Q: What does r2SCAN give for the Sc-Pt-Pd compound Sc$_5$PtPd$_2$ (space group Fmmm, No. 69)?
A: The density of states within about 0.4 eV of the Fermi level is 1.032 states/eV per atom.

Task: estimate the r2SCAN+SOC result for the (010) surface of WSi2C3 (space group Imm2) (4.8 Å film).
Answer: density of states within about 0.2 eV of the Fermi level 0.125 states/eV per atom

Q: What does PBEsol give for the (110) surface of CoNi2Zn (space group P4/mmm) (3.6 Å film)?
A: The work function is 4.76 eV.

Q: What does HSE06+D3(BJ) give for Zn substituting for Se in β-InSe (space group P63/mmc) (1 in 16) (remark: doubtful: it includes the strain energy of another functional's geometry)?
A: The substitution energy is 3.49 eV.

Task: estimate the mTASK result for MgV2ZrO6 (space group R3).
Answer: largest spin moment on one atom 2.029 μB

Task: estimate the PBEsol result for substitutional phosphorus on the oxygen site (site 1 of 2) in calcium copper oxide (CaCu$_2$O$_4$) (space group Pmna, No. 53) (1 of 16 replaced).
Answer: net spin moment of the cell 1 μB and largest spin moment on one atom 0.379 μB

Task: estimate the HSEsol result for a neutral vanadium vacancy defect in V-Ir-Ga compound V$_6$IrGa (space group Pm-3, No. 200) (32-atom simulation cell).
Answer: density of states within about 0.4 eV of the Fermi level 0.645 states/eV per atom

Q: What does HSE06 give for Sn$_2$Ge$_3$C(11-20) (space group P3m1, No. 156) (7.9 Å thick layer)?
A: The calculated band gap is 0.38 eV.